First-principles data

hydroxylated α-cristobalite SiO<sub>2</sub>(101) (single silanols, 4.9 OH/nm²), reaction O-H* + Mg(EtCp)2 → O-Mg(EtCp)* + EtCpH (first ligand exchange), calculated in a cell of 1.63 square nanometers | HSE06-D3(BJ)//r2SCAN+rVV10 (remark: r2SCAN+rVV10 missed its lab check on barriers) | reaction barrier with respect to the adsorbed initial state 0.31 eV | relative energy of the TS (separated reactants = 0) -0.79 eV | reverse activation barrier E<sub>a</sub>,r with respect to the adsorbed products 0.66 eV